{"compound": "Rh", "space_group": "Fm-3m", "system": "Br trapped at a vacancy, Br next to 12 Rh", "method": "r2SCAN+rVV10 on rescaled r2SCAN geometries", "remark": "not checked against measurements; the small cell strains the interstitial, raising its energy", "E_b of interstitial Br to the vacancy (no ZPE, E_b > 0 for attraction) [eV]": 6.30, "E_b(Br–vacancy) for interstitial Br (positive = bound, incl. r²SCAN ZPE) [eV]": 6.34}
{"compound": "TiSi2", "space_group": "Fddd", "system": "V_Si–Br complex, Br adjacent to 5 Ti and 9 Si", "method": "PBEsol on rescaled r2SCAN geometries", "remark": "not checked against measurements", "E_b of interstitial Br to the vacancy (no ZPE, E_b > 0 for attraction) [eV]": 5.29, "E_b(Br–vacancy) for interstitial Br (positive = bound, incl. r²SCAN ZPE) [eV]": 5.28}
{"compound": "NiAl", "space_group": "Pm-3m", "system": "V_Al–Br complex, Br adjacent to 8 Ni and 6 Al", "method": "r2SCAN", "remark": "not checked against measurements; the small cell strains the interstitial, raising its energy; the lone vacancy reconstructs, with one Ni atom moved from its own site to a site of Al", "E_b of interstitial Br to the vacancy (no ZPE, E_b > 0 for attraction) [eV]": 5.56, "binding energy E_b between the vacancy and the Br interstitial (zero-point vibrations included, positive if binding is favourable) [eV]": 5.59}
{"compound": "CuAl2", "space_group": "I4/mcm", "system": "Br trapped at a vacancy of Cu, Br next to 6 Al and 2 Cu, one Al atom moved from its own site to a site of Cu", "method": "RPBE on rescaled r2SCAN geometries", "remark": "not checked against measurements; the small cell strains the interstitial, raising its energy", "E_b of interstitial Br to the vacancy (no ZPE, E_b > 0 for attraction) [eV]": 1.07, "E_b(Br–vacancy) for interstitial Br (positive = bound, incl. r²SCAN ZPE) [eV]": 1.08}